First-principles data

compound; symmetry; case; functional; remark; result
rhombohedral LaCrO3; -; Sr_La, 1/8 substitution; DFT (r2SCAN); -; substitutional energy 2.60 eV
tetragonal VFe2Pt9; #123; neutral vanadium on the Fe site, 48-atom simulation cell; DFT (PBEsol); -; "near-Fermi-level density of states (DOS, window half-width ≈ 0.4 eV) 1.124 states/eV per atom; spin polarization near EF -18.74 %; total spin magnetic moment of the cell 34.74 μ_B; highest spin moment of any atom 3.342 μ_B"
rhombohedral TiTa4NbGe3; #146; -; DFT (r2SCAN); doubtful: the cell is unstable against strain in DFT; "elastic modulus C11 170.0 GPa; elastic modulus C12 141.5 GPa; elastic modulus C13 142.3 GPa; elastic modulus C33 260.5 GPa; elastic modulus C44 68.63 GPa"
CdBiSb; P3m1; (11-20) surface, 8.5 Å film; hybrid DFT (HSE06); -; near-Fermi-level density of states (DOS, window half-width ≈ 0.2 eV) 0.133 states/eV per atom
TiMnGa4; P4/mmm; Nb substituting for Ti, 1 in 4; HISS; -; near-Fermi-level density of states (DOS, window half-width ≈ 0.4 eV) 0.184 states/eV per atom
tetragonal ScNi9Ge2; #123; -; DFT (r2SCAN); -; "lattice constant a 3.599 angstrom; c-axis lattice parameter 10.62 angstrom"
triclinic InClBr2; #1; -; HSE06+D3; -; calculated band gap Eg 4.07 eV
monoclinic Cd2ZnWO6; #14; Hg_Zn, 1/4 substitution; DFT (r2SCAN); -; "lattice constant a 5.401 angstrom; b lattice parameter 5.544 angstrom; c-axis lattice parameter 9.553 angstrom; doped-site bond distance d_avg, averaged over the 6 nearest neighbours 2.285 angstrom; relative variation of the volume per atom 3.106 %"
monoclinic MoWPt2; #12; -; BLYP; doubtful: it includes the strain energy of another functional's geometry; ΔEf -0.21 eV atom⁻¹
rhombohedral Mg3N2 (11-20); #167; 5.4 Å thick layer; DFT (r2SCAN); -; electron affinity (EA) 2.37 eV
tetragonal TaPt9Cu2; #123; V_Pt^0 (site 1 of 4), 24-atom simulation cell; hybrid DFT (HSE06); -; near-Fermi-level density of states (DOS, window half-width ≈ 0.4 eV) 0.658 states/eV per atom
LiH2N; -; Ni_Li in a sheet, doped with 25% nickel; DFT-LDA; doubtful; calculated maximum gap around the Fermi energy 2.115 eV
Ge7SiC4; P3m1; neutral C vacancy (site 4 of 4), 36-atom cell, from the pure elements; PET-OMAD-S (machine-learned potential); -; ΔEf 1.45 eV
orthorhombic Ba2MgCu3Sb4; #21; Au_Cu (4-fold site), 1/9 substitution; DFT-LDA; -; near-Fermi-level density of states (DOS, window half-width ≈ 0.4 eV) 0.184 states/eV per atom
orthorhombic Gd2B3C2 (100); #65; 8.5 Å thick layer; hybrid DFT (HSE06); -; magnetic moment per atom 2.12 Bohr magnetons per atom
orthorhombic BaZn5; #63; Au_Zn (site 2 of 3), 1/20 substitution; hybrid DFT (HSE06); doubtful: it includes the strain energy of another functional's geometry; substitutional energy -0.57 eV
B1 InSe (001); -; 8.7 Å thick layer; r2SCAN+SOC; -; γ_surf 0.26 J/m^2
full-Heusler VRu2Ga; -; Ru_Ga^0, 32-atom supercell, referenced to the pure elements; SOGGA; doubtful: it includes the strain energy of another functional's geometry; ΔEf 2.51 eV
MgZn2P2; -; (11-20) film, ca. 8 Å thick, in the ordered crystal's own setting, outermost Zn sites occupied by Cu; HISS+SOC; doubtful: this k-mesh is coarse for a metal; vacuum work function 5.24 eV
tetragonal Co4Ni; #87; -; HSE12s; doubtful: the cell isn't fully relaxed; calculated band gap Eg 0.00 eV
hexagonal TaMnGe (10-10); #189; 11.1 Å thick layer; DFT (PBEsol); -; magnetic moment per atom 0.48 Bohr magnetons per atom
TiO2-II; Pbcn; Ag substituting for Ti, 25% Ag; PBEsol+SOC; doubtful: the moment doesn't fit the electron count, so bands are partly filled on this k-mesh; "total spin magnetic moment of the cell 0.759 μ_B; highest spin moment of any atom 0.226 μ_B; maximum absolute local orbital moment 0.017 μ_B"
tetragonal SrCrNiP2 (100); #119; 3.8 Å thick layer; DFT (PBEsol); -; "near-Fermi-level density of states (DOS, window half-width ≈ 0.2 eV) 0.545 states/eV per atom; spin polarization near EF 49.44 %; highest spin moment of any atom 2.190 μ_B"
MgY2ZrO6; P21/c; neutral Mg vacancy, 40-atom cell; DFT-LDA; -; "total spin magnetic moment of the cell 1.967 μ_B; highest spin moment of any atom 0.228 μ_B"
rhombohedral Nb6Ru7; #166; -; DFT (r2SCAN); -; ΔEf -0.16 eV atom⁻¹
trigonal Ca2Pd4InSn (10-10); #164; 3.9 Å thick layer; hybrid DFT (HSE06); -; vacuum work function 3.38 eV
KRb3Cl8F4; I4/mmm; -; DFT (PBEsol); -; calculated band gap Eg 2.21 eV
tetragonal SrCuCl4; #140; -; PET-OMat-S (machine-learned potential); -; cell volume per atom 25.5 Å^3/atom
LiCu3; R-3m; -; GAM; -; near-Fermi-level density of states (DOS, window half-width ≈ 0.4 eV) 0.305 states/eV per atom
rhombohedral CdHg3STe3; #160; In_Cd, 1/4 substitution; hybrid DFT (HSE06); doubtful: it includes the strain energy of another functional's geometry; substitutional energy 0.68 eV
orthorhombic In2GaP3; #25; As_P (site 4 of 4), 1/12 substitution; DFT (PBEsol); -; substitutional energy 0.13 eV
fct CoPt; -; As_Co, 1/16 substitution; N12; doubtful; total spin magnetic moment of the cell 32 μ_B